With DFT-PBEsol, we obtain for Ir4 Mn1 Ru1 [#10] a mean density of states in a window of roughly ±0.2 eV centred on E_F of 0.928 states/eV per atom, a spin polarization near the Fermi level of 9.83 % and a largest atomic spin magnetic moment of 2.066 μB.

With HISS, we obtain for Co2 Fe1 Rh1 [#119] a magnetization M of 1.98 μB per atom.

Calculations on Ag1 Cu2 Ga1 Te4 [#121] (under biaxial strain of +2% in the (001) plane) with DFT-r2SCAN yield an average volume per atom of 27.8 Å³/atom.

With TASK, we obtain for krypton [#229] an electron band mass of 0.54 m0. Experiment gives Kr (solid, Fm-3m) an electron mass of 0.5 m_e (from Wannier series of methyl iodide impurity, impurity absorption spectra).

Calculations on Hg4 Se7 Te1 Zn4 [#156] with ωB97X yield a calculated min. direct gap of 3.700 eV.

With DFT-HSE06, we obtain for wolframite-type gallium niobate a calculated min. direct gap of 4.804 eV.

With AM05, we obtain for Hg2 Pb3 Sn1 Te6 [#156] a formation energy per atom of -0.28 eV per atom.

Calculations on Fe1 In5 Ru4 [#123] (at 10 gigapascals) with MS-PBEl (remark: doubtful) yield an average volume per atom of 15.6 Å³/atom.